First-principles data

OH-terminated α-cristobalite SiO2(101) with 4.9 single Si-OH groups per nm², band of the wag of SiH2 bonded to two O (mixed with the Si-O stretch of OH bonded to Si; one mode per cell) at the reacting site after the step O-SiH2I* + H2O → O-SiH2(OH)* + HI (earlier: SiH2I2 binds at O-H and loses I as HI), 1.6 nm² cell
functional: PBEsol
remark: not checked against measurements; the product may have lower forms; rough, from few k-points
infrared intensity (per cell, summed over both in-plane directions): 230 km/mol

otherwise H-passivated Si(001)-(2×1) surface, band of the symmetric Si-H stretch of SiH3 bonded to Si (2 modes per cell) at the reacting site after the step Si2H6(g) → SiH3* + SiH3* (at the two atoms of one dimer (bare Si and bare Si)), 2.4 nm² cell
functional: PBEsol
remark: not checked against measurements; the product may have lower forms
infrared intensity (per cell, field normal to the surface): 29 km/mol

β-Si3N4(0001) with surface densities of 6.0 nm⁻² for NH2 and 6.0 nm⁻² for NH, band of the scissor of NH2 bonded to Si (3 modes per cell) at the reacting site after the step N-H* + Hf(MeCp)2Me(OMe) → N-Hf(MeCp)2(OMe)* + CH4, 1.5 nm² cell
functional: PBEsol
remark: not checked against measurements; the product may have lower forms; rough, from few k-points
infrared intensity (per cell, summed over both in-plane directions): 25 km/mol